DFT-r2SCAN gives As-doped wurtzite AlN (4.17% anion substitution) (stress-free, Al48N46As2 cell, single domain) (remark: not checked against measurements) an elastic stiffness coefficient c11 (Voigt notation) of 382 GPa, an elastic stiffness coefficient c12 (Voigt notation) of 134 GPa, an elastic stiffness coefficient c13 (Voigt notation) of 97 GPa, an elastic stiffness coefficient c33 (Voigt notation) of 375 GPa and an elastic stiffness coefficient c44 (Voigt notation) of 115 GPa. DFT (LDA) predicts that polar orthorhombic (Pca2_1) Hf₀.₅Zr₀.₅O₂, Sn on 6.25% of cation sites, uncompensated O vacancies on 1.56% of O sites (stress-free, one quasi-random Hf15Zr15Sn2O63 cell, single domain, axis 1 the long one and 3 along the polarization as counted from fluorite) (remark: not checked against measurements) has an elastic stiffness coefficient c11 (Voigt notation) of 383 GPa, an elastic stiffness coefficient c22 (Voigt notation) of 377 GPa, an elastic stiffness coefficient c33 (Voigt notation) of 369 GPa, an elastic stiffness coefficient c23 (Voigt notation) of 125 GPa, an elastic stiffness coefficient c13 (Voigt notation) of 116 GPa and an elastic stiffness coefficient c12 (Voigt notation) of 150 GPa. DFT-HSE06 predicts that wurtzite AlN alloyed with Li and V at 4.17% and 4.17% of the cation sites, respectively (stress-free, one quasi-random Al44Li2V2N48 cell, single domain) (remark: not checked against measurements) has an elastic stiffness coefficient c11 (Voigt notation) of 376 GPa, an elastic stiffness coefficient c12 (Voigt notation) of 136 GPa, an elastic stiffness coefficient c13 (Voigt notation) of 109 GPa, an elastic stiffness coefficient c33 (Voigt notation) of 338 GPa and an elastic stiffness coefficient c44 (Voigt notation) of 114 GPa. DFT (LDA) predicts that Sc-doped wurtzite ZnO with Sc on 4.17% of cation sites and charge-compensating vacancies on 2.08% of cation sites (stress-free, one quasi-random Zn45Sc2O48 cell, single domain) (remark: not checked against measurements) has an elastic stiffness coefficient c11 (Voigt notation) of 203 GPa, an elastic stiffness coefficient c12 (Voigt notation) of 127 GPa, an elastic stiffness coefficient c13 (Voigt notation) of 100 GPa, an elastic stiffness coefficient c33 (Voigt notation) of 134 GPa and an elastic stiffness coefficient c44 (Voigt notation) of 37 GPa. DFT-HSE06 predicts that Al₀.₈₃Sc₀.₁₇N (wurtzite, compensated vacancies, cation sites 2.08% vacant, N sites 2.08% vacant) (stress-free, one quasi-random Al39Sc8N47 cell, single domain) has an elastic stiffness coefficient c11 (Voigt notation) of 326 GPa, an elastic stiffness coefficient c12 (Voigt notation) of 140 GPa, an elastic stiffness coefficient c13 (Voigt notation) of 114 GPa, an elastic stiffness coefficient c33 (Voigt notation) of 246 GPa and an elastic stiffness coefficient c44 (Voigt notation) of 102 GPa. r2SCAN+rVV10 predicts that wurtzite ZnO alloyed with Be at 50% of the cation sites (stress-free, one quasi-random Zn24Be24O48 cell, single domain) (remark: not checked against measurements) has an elastic stiffness coefficient c11 (Voigt notation) of 277 GPa, an elastic stiffness coefficient c12 (Voigt notation) of 134 GPa, an elastic stiffness coefficient c13 (Voigt notation) of 119 GPa, an elastic stiffness coefficient c33 (Voigt notation) of 281 GPa and an elastic stiffness coefficient c44 (Voigt notation) of 69 GPa. DFT-HSE06 predicts that wurtzite ZnO alloyed with Na and Al at 4.17% and 4.17% of the cation sites, respectively (stress-free, one quasi-random Zn44Na2Al2O48 cell, single domain) (remark: not checked against measurements) has an elastic stiffness coefficient c11 (Voigt notation) of 206 GPa, an elastic stiffness coefficient c12 (Voigt notation) of 115 GPa, an elastic stiffness coefficient c13 (Voigt notation) of 100 GPa, an elastic stiffness coefficient c33 (Voigt notation) of 209 GPa and an elastic stiffness coefficient c44 (Voigt notation) of 43 GPa. DFT-PBEsol gives wurtzite AlN with Be on 16.7% of the cation sites and Si on 16.7% of the cation sites (stress-free, one quasi-random Al32Be8Si8N48 cell, single domain) (remark: not checked against measurements) an elastic stiffness coefficient c11 (Voigt notation) of 376 GPa, an elastic stiffness coefficient c12 (Voigt notation) of 125 GPa, an elastic stiffness coefficient c13 (Voigt notation) of 104 GPa, an elastic stiffness coefficient c33 (Voigt notation) of 362 GPa and an elastic stiffness coefficient c44 (Voigt notation) of 115 GPa. DFT-PBEsol predicts that wurtzite AlN alloyed with Zn and Si at 16.7% and 16.7% of the cation sites, respectively ((0001) film at 0% biaxial strain, one quasi-random Al32Zn8Si8N48 cell, single domain) (remark: not checked against measurements) has an elastic stiffness coefficient c11 (Voigt notation) of 360 GPa, an elastic stiffness coefficient c12 (Voigt notation) of 133 GPa, an elastic stiffness coefficient c13 (Voigt notation) of 106 GPa, an elastic stiffness coefficient c33 (Voigt notation) of 362 GPa and an elastic stiffness coefficient c44 (Voigt notation) of 100 GPa. r2SCAN+rVV10 predicts that wurtzite AlN alloyed with Sc at 20.8% of the cation sites (stress-free, one quasi-random Al38Sc10N48 cell, single domain) has an elastic stiffness coefficient c11 (Voigt notation) of 343 GPa, an elastic stiffness coefficient c12 (Voigt notation) of 147 GPa, an elastic stiffness coefficient c13 (Voigt notation) of 127 GPa, an elastic stiffness coefficient c33 (Voigt notation) of 272 GPa and an elastic stiffness coefficient c44 (Voigt notation) of 107 GPa. DFT-PBEsol predicts that wurtzite ZnO alloyed with Mg at 4.17% of the cation sites (stress-free, one quasi-random Zn46Mg2O48 cell, single domain) (remark: not checked against measurements) has an elastic stiffness coefficient c11 (Voigt notation) of 202 GPa, an elastic stiffness coefficient c12 (Voigt notation) of 123 GPa, an elastic stiffness coefficient c13 (Voigt notation) of 109 GPa, an elastic stiffness coefficient c33 (Voigt notation) of 214 GPa and an elastic stiffness coefficient c44 (Voigt notation) of 37 GPa. DFT-r2SCAN gives wurtzite Al₀.₆₇Sc₀.₃₃N alloyed with B at 8.33% of the cation sites ((0001) film at -1% biaxial strain, one quasi-random Al28Sc16B4N48 cell, single domain) (remark: not checked against measurements) an elastic stiffness coefficient c11 (Voigt notation) of 309 GPa, an elastic stiffness coefficient c12 (Voigt notation) of 157 GPa, an elastic stiffness coefficient c13 (Voigt notation) of 124 GPa, an elastic stiffness coefficient c33 (Voigt notation) of 215 GPa and an elastic stiffness coefficient c44 (Voigt notation) of 91 GPa.